YbNaCs2I6 in Fm-3m, no. 225 by DFT (PBEsol) -> me* 0.84 m₀